ZnInGaO4 (R3m), Ca on Zn's site, ordered model, neutral, 1e20 defects/cm³, averaged over directions; r2SCAN + T-matrix and Boltzmann transport (remark: this method missed its lab check; the real, disordered material conducts heat much less well; probably a little high, from the phonon mesh); relative lowering of the 300 K lattice thermal conductivity 11 %; additional thermal resistivity at 300 K 5.1 m K/kW
amorphous Ga₂O₃, Ga atom (bonded to 4 O; 3.31 Å from the defect) at an O vacancy holding two H (charge +2; as one H on metal and a hydroxyl; the missing O was bonded to 3 Ga; nearest metals Ga at 1.9 Å, Ga at 2.3 Å, Ga at 2.5 Å, Ga at 2.7 Å and Ga at 2.9 Å); HSE06 on r2SCAN geometries (remark: such values missed their lab check; a learned potential made the glass); gallium-71 quadrupolar coupling C_Q 19.6 MHz
gaseous SiH(OEt)3, name: triethoxysilane; binary-encounter-Bethe (BEB) theory on Hartree-Fock orbitals with an ωB97M-V threshold (remark: this method missed its lab check); peak electron-impact total ionization cross section (TICS) 22.6 Å²
cyclo[CH(SiI)CHCHCHCH] adsorbed on Si-terminated C49-TiSi₂(021) (axes a < c < b); rev-vdW-DF2 (remark: some starts fell apart, so it may be short-lived); shortest bond from adsorbate Si to surface Si 2.34 angstrom; smallest bond length between Si of the adsorbate and Ti of the surface 2.86 angstrom; smallest bond length between C of the adsorbate and Si of the surface 1.98 angstrom; r(I–Si) within the adsorbate 2.52 angstrom; r(Si–C) within the adsorbate 1.93 angstrom; maximum C–C bond distance in the adsorbate 1.55 angstrom
Ru(CH2CHCHCH2)(PhEt) adsorbed on Ru(10-15) precovered with 5.9 NH per nm², 1.69 nm² cell, PhEt: ethylbenzene; optB88-vdW//rev-vdW-DF2 (remark: the same calculation in rev-vdW-DF2 missed its lab check on clean surfaces; the layer rearranges into a higher form than its reference, and a lower one may exist; the search may have missed a lower arrangement of the layer); binding energy to the surface (negative if bound) -2.96 eV; coverage-induced change in adsorption energy from the clean surface (positive if weaker) 1.49 eV
tetragonal Nb₄N₃ (No. 139), Re-for-Nb substitution (Re_{Nb}), most favorable crystallographically distinct site; DFT (r2SCAN) (remark: not checked against measurements); Re impurity formation energy, referenced to bulk Re and bulk Nb 2.24 eV
tetragonal AlTiN₂ (No. 141), one I atom captured by the N monovacancy, I surrounded by 3 Al + 3 Ti + 10 N, incl. vacancy formation, μ_I from gaseous I2, μ_N of the removed atom from elemental N; RPBE on rescaled r2SCAN geometries (remark: not checked against measurements; the small cell strains the trapped impurity, raising its energy); solution energy without ZPE correction 11.44 eV; zero-point-corrected dissolution energy (zero-point term from r²SCAN) 11.48 eV
commensurately grown Si₀.₅Ge₀.₅ on the (001) surface of silicon, Si vacancy (charge -2; 2.1 Å into the Si0.5Ge0.5 from the interface; nearest its centre are Si at 1.1 Å, Si at 2.1 Å and Ge at 2.1 Å) in a stack; PBEsol on HSE06 geometries (remark: atoms' shifts narrowly missed their lab check; one small model of the interface); initial-state contribution to the defect-induced Si 2p binding-energy shift ΔEB of an individual atom 3.9 Å from the defect center (algebraically higher of 2 distinct shifts at that distance) -0.47 eV; initial-state Ge 2p binding energy shift due to the defect, for a single atom 3.9 Å from the defect centre -0.52 eV; initial-state Ge 2p binding energy shift due to the defect, for a single atom 4.0 Å from the defect centre -0.51 eV; initial-state Ge 2p binding energy shift due to the defect, for a single atom 4.4 Å from the defect centre -0.35 eV